DFT results

(10-1) Mo15N16 surface in #8 / DFT-r2SCAN / surface formation energy: 2.20 J/m2